{"compound": "Zr4Al3", "space_group": "P6/mmm", "method": "LAK", "remark": "not checked against measurements", "total Fermi surface area, summed over both spins [Å⁻²]": 16.6, "average Fermi velocity [×10⁵ m/s]": 5.68, "density of states at the Fermi level [states/(eV atom)]": 0.402}
{"compound": "anti-post-perovskite V3PN", "method": "r²SCAN + SOC", "remark": "not checked against measurements", "total Fermi surface area, summed over both spins [Å⁻²]": 26.4, "average Fermi velocity [×10⁵ m/s]": 3.13, "density of states at the Fermi level [states/(eV atom)]": 0.633}
{"compound": "Li2PtIn", "space_group": "F-43m", "method": "PBEsol", "remark": "not checked against measurements", "total Fermi surface area, summed over both spins [Å⁻²]": 32.8, "average Fermi velocity [×10⁵ m/s]": 9.60, "density of states at the Fermi level [states/(eV atom)]": 0.354}
{"compound": "YCu2Si2", "space_group": "I4/mmm", "method": "LAK", "remark": "not checked against measurements", "total Fermi surface area, summed over both spins [Å⁻²]": 18.6, "average Fermi velocity [×10⁵ m/s]": 8.26, "density of states at the Fermi level [states/(eV atom)]": 0.233}
{"compound": "Heusler Pd2ZrAl", "space_group": "Fm-3m", "method": "r²SCAN + SOC", "remark": "not checked against measurements; the lattice has imaginary phonons at 295 K in one or more functionals", "total Fermi surface area, summed over both spins [Å⁻²]": 27.1, "average Fermi velocity [×10⁵ m/s]": 4.84, "density of states at the Fermi level [states/(eV atom)]": 0.636}
{"compound": "B2 RhBe", "method": "r²SCAN + SOC", "remark": "not checked against measurements", "total Fermi surface area, summed over both spins [Å⁻²]": 56.2, "average Fermi velocity [×10⁵ m/s]": 8.47, "density of states at the Fermi level [states/(eV atom)]": 0.671}
{"compound": "Au2Be", "space_group": "I4/mmm", "method": "r2SCAN", "remark": "not checked against measurements", "total Fermi surface area, summed over both spins [Å⁻²]": 35.3, "average Fermi velocity [×10⁵ m/s]": 13.3, "density of states at the Fermi level [states/(eV atom)]": 0.243}
{"compound": "Ni3Sn", "space_group": "Pmmn", "system": "axes labelled so that a is shorter than b", "method": "r²SCAN + SOC", "remark": "not checked against measurements", "total Fermi surface area, summed over both spins [Å⁻²]": 29.8, "average Fermi velocity [×10⁵ m/s]": 4.23, "density of states at the Fermi level [states/(eV atom)]": 0.576}